HSE12 predicts that the (010) surface of Y3Au2Zn3 in Cmcm (10.3 Å film) has a calculated band gap E_g of 0.00 eV.
HSE06 gives CaPd2Sn in No. 59 a calculated band gap E_g of 0.00 eV.
HSE06 predicts that the (001) surface plane of EuIrSn2 in No. 63 (thickness t = 11.2 Å) has a calculated band gap E_g of 0.00 eV.
PBEsol predicts that ZnHg5Te6 in No. 157 has a calculated band gap E_g of 0.00 eV.
evGW@r2SCAN predicts that NaCaInF6 in P3 has a calculated band gap E_g of 9.29 eV.
HSE12s gives a 2D sheet of TaMo3ReS10 in No. 8 (2-layer-thick film) a calculated band gap E_g of 0.70 eV.
r2SCAN+D3(BJ) predicts that a 2D sheet of BiSbSe3 has a calculated band gap E_g of 0.90 eV.
LDA predicts that SnGe2Si5 in No. 111 (remark: doubtful: the gap is so narrow that the bands may be crossed or inverted) has a calculated band gap E_g of 0.06 eV.
HSE06 gives a (001) film of TiGa2 (about 12 Å thick, with Al for the outermost Ga) a calculated band gap E_g of 0.00 eV.
r2SCAN predicts that the (010) surface plane of Mg2ZnTe3 in No. 9 (thickness t = 20.1 Å) has a calculated band gap E_g of 2.68 eV.
LDA gives the (100) surface plane of MgAg8In2 in No. 12 (thickness t = 14.3 Å) a calculated band gap E_g of 0.00 eV.
PBEsol predicts that Hf2Al in No. 140 has a calculated band gap E_g of 0.00 eV.